Calculated properties

Q: What does r2SCAN give for TiAl (titanium monoaluminide) in P4/mmm, no. 123 (CuAu-type (L1_0), uniaxial-stress compression along [001]) (remark: not checked against measurements; in r2SCAN an instability sets in before the peak)?
A: The ideal strength in compression (first peak of true stress vs. strain) is 9.73 GPa, the compressive engineering strain at peak stress is 12 % and the theoretical strength as a fraction of the modulus of elasticity E is 0.075.